{"compound": "amorphous In-Ga-Zn-O (In:Ga:Zn = 2:1:1)", "system": "Zn atom (bonded to 4 O at 1.91 to 2.14 Å), sample 4, generated by quenching, no defect introduced", "method": "r2SCAN meta-GGA", "remark": "such values missed their lab check; a learned potential made the glass", "⁶⁷Zn quadrupole coupling C_Q (eQV_zz/h) [MHz]": -24.1, "quadrupole asymmetry parameter η": 0.88}
{"compound": "amorphous In-Ga-Zn-O (In:Ga:Zn = 10:1:1)", "system": "Zn atom (bonded to 4 O; to 5 O without the defect; 2.13 Å from the defect) at an O vacancy (charge 0; the missing O was bonded to 2 In and 1 Zn; nearest metals In at 1.7 Å, In at 1.9 Å, Zn at 2.1 Å, In at 3.4 Å and In at 3.5 Å)", "method": "LAK on r2SCAN geometries", "remark": "such values missed their lab check; a learned potential made the glass; it may ionize in a larger cell", "⁶⁷Zn quadrupole coupling C_Q (eQV_zz/h) [MHz]": 19.4}
{"compound": "a-InGaZnO4 obtained at a quenching rate of 270 K ps⁻¹", "system": "Zn atom (bonded to 5 O; 3.60 Å from the defect) at interstitial H (charge +1; as a hydroxyl; nearest metals Ga at 2.4 Å, In at 2.6 Å, In at 2.8 Å, Zn at 2.9 Å and Ga at 3.1 Å)", "method": "LAK on r2SCAN geometries", "remark": "such values missed their lab check; a learned potential made the glass", "⁶⁷Zn quadrupole coupling C_Q (eQV_zz/h) [MHz]": 28.5}
{"compound": "amorphous In-Ga-Zn oxide (In:Ga:Zn = 1:3:6)", "system": "Zn atom (bonded to 5 O; to 4 O without the defect; 3.76 Å from the defect) at interstitial H (charge -1; as H on metal; nearest metals Ga at 1.6 Å, Zn at 1.9 Å, Zn at 2.6 Å, Ga at 2.7 Å and Ga at 3.1 Å)", "method": "r2SCAN meta-GGA", "remark": "such values missed their lab check; a learned potential made the glass; usually not the lowest form at this charge", "⁶⁷Zn quadrupole coupling C_Q (eQV_zz/h) [MHz]": 23.5, "quadrupole asymmetry parameter η": 0.61}
{"compound": "amorphous In-Ga-Zn-O (In:Ga:Zn = 5:1:6)", "system": "Zn atom (bonded to 4 O at 1.89 to 2.07 Å), sample 2, generated by quenching, no defect introduced", "method": "r2SCAN with semicore states", "remark": "such values missed their lab check; a learned potential made the glass", "⁶⁷Zn quadrupole coupling C_Q (eQV_zz/h) [MHz]": 34.8}
{"compound": "amorphous In-Ga-Zn-O (In:Ga:Zn = 2:1:3)", "system": "Zn atom (bonded to 4 O; 3.63 Å from the defect) at an O vacancy (charge 0; the missing O was bonded to 2 In, 1 Ga and 1 Zn; nearest metals In at 1.9 Å, In at 2.2 Å, Ga at 2.4 Å, Zn at 3.0 Å and Zn at 3.4 Å)", "method": "HSE06 on r2SCAN geometries", "remark": "such values missed their lab check; a learned potential made the glass; includes a lasting rearrangement of the glass; the sign means little, as η is near 1", "⁶⁷Zn quadrupole coupling C_Q (eQV_zz/h) [MHz]": 12.9}
{"compound": "amorphous In-Ga-Zn-O (In:Ga:Zn = 1:1:4)", "system": "Zn atom (bonded to 4 O at 1.88 to 2.08 Å) (the 2nd highest in coupling of 3 such), sample 2, generated by quenching, no defect introduced", "method": "r2SCAN meta-GGA", "remark": "such values missed their lab check; a learned potential made the glass", "⁶⁷Zn quadrupole coupling C_Q (eQV_zz/h) [MHz]": -20.7, "quadrupole asymmetry parameter η": 0.89}
{"compound": "amorphous In-Ga-Zn-O (In:Ga:Zn = 5:1:3)", "system": "Zn atom (bonded to 4 O at 1.93 to 2.06 Å), sample 3, generated by quenching, no defect introduced", "method": "r2SCAN with semicore states", "remark": "such values missed their lab check; a learned potential made the glass", "⁶⁷Zn quadrupole coupling C_Q (eQV_zz/h) [MHz]": 10.0}
{"compound": "amorphous In-Ga-Zn-O (In:Ga:Zn = 1:3:2)", "system": "Zn atom (with a share of the trapped electrons; neighbours O at 1.94 and 1.98 Å; nearest metal Ga at 2.43 Å; 1.22 Å from the defect) at an O vacancy holding one H (charge -1; as H on metal; the missing O was bonded to 2 Ga and 1 Zn; nearest metals Zn at 1.2 Å, Ga at 1.8 Å, Ga at 2.2 Å, Zn at 3.1 Å and Zn at 3.6 Å)", "method": "r2SCAN meta-GGA", "remark": "such values missed their lab check; a learned potential made the glass; metals trap two of the electrons, and in HSE06 such forms are almost never as stable as charge +1; includes a lasting rearrangement of the glass", "⁶⁷Zn quadrupole coupling C_Q (eQV_zz/h) [MHz]": 44.9, "quadrupole asymmetry parameter η": 0.24}
{"compound": "amorphous gallium-zinc oxide (2:1 Ga:Zn)", "system": "Zn atom (bonded to 4 O at 1.93 to 2.05 Å), sample 1, generated by quenching, no defect introduced", "method": "HSE06 on r2SCAN geometries", "remark": "such values missed their lab check; a learned potential made the glass", "⁶⁷Zn quadrupole coupling C_Q (eQV_zz/h) [MHz]": -26.2}
{"compound": "amorphous gallium-zinc oxide (1:1 Ga:Zn)", "system": "Zn atom (bonded to 4 O; 3.94 Å from the defect) at interstitial H (charge +1; as a hydroxyl; nearest metals Ga at 2.4 Å, Ga at 2.4 Å, Ga at 2.9 Å, Ga at 3.1 Å and Ga at 3.7 Å)", "method": "HSE06 on r2SCAN geometries", "remark": "such values missed their lab check; a learned potential made the glass", "⁶⁷Zn quadrupole coupling C_Q (eQV_zz/h) [MHz]": 28.1}
{"compound": "amorphous gallium-zinc oxide (1:2 Ga:Zn)", "system": "Zn atom (bonded to 4 O at 1.92 to 2.05 Å) (the higher in coupling of 2 such), sample 2, generated by quenching, no defect introduced", "method": "r2SCAN with semicore states", "remark": "such values missed their lab check; a learned potential made the glass", "⁶⁷Zn quadrupole coupling C_Q (eQV_zz/h) [MHz]": 9.5}